Formula & Case & Theory & Remark & Result \\
\hline
a free-standing (011) film of 8 cation layers cut from polar orthorhombic (Pca21) Hf0.5Zr0.5O2 & polar axis c, Hf and Zr in alternate planes, with 3 HF taken up on each face per 37 Å² cell & LDA on r²SCAN+rVV10 geometries & not checked against measurements; includes the effect of the field from its faces' net charge; rough, as the bare film leaves this phase & integral adsorption energy per HF, starting from the uncovered film (negative for exothermic uptake) -1.917 eV \\
polar o-phase (Pca21) ZrO$_2$ (011) film with 8 layers of metal ions and vacuum on both sides & polar axis c, with 1 H2O taken up on each face per 38 Å² cell & r²SCAN+rVV10 & this method missed its lab check; includes the effect of the field from its faces' net charge; it may have no barrier to the lower form; rough, as the bare film leaves this phase; only metastable & integral adsorption energy per H$_2$O, starting from the uncovered film (negative for exothermic uptake) -1.078 eV \\
free-standing HfO$_2$ slab (parent phase: tetragonal P42/nmc, orientation: (100), cation layers: 8) & indexed on a 3.6 × 3.6 × 5.2 Å cell, with 3 × (O replaced by NH) on each face per 37 Å² cell & r²SCAN+rVV10 & not checked against measurements; it may have no barrier to the lower form; rough, as the bare film leaves this phase; only metastable & substitution energy relative to the clean slab, per O replaced by NH, with NH$_3$ as reactant and H$_2$O as by-product (negative if exothermic) 1.111 eV \\